Simulation summary

MnFe2CuN (P4/mmm)
functional: r²SCAN
calculated band gap: 0.00 eV

MnAu2Ga (Fm-3m)
functional: HSEsol
calculated band gap: 0.00 eV

MgPb2Sn2Se5 (R3m)
functional: HISS
calculated band gap: 0.38 eV

Rb2HgSe2 (I4/mmm), on the lattice of K2HgSe2
functional: sX-LDA
calculated band gap: 1.99 eV

AlSe (C2/m)
functional: B1WC
calculated band gap: 2.00 eV

CsTlTiF6 (P312)
functional: B3PW91
calculated band gap: 5.59 eV

BaV2PdO8 (P-3), -2% biaxial strain in the (11-20) plane
functional: DD-RSH-CAM
calculated band gap: 4.38 eV

Cu2ZnSnS4 (I-4)
functional: vdW-DF2
calculated band gap: 0.16 eV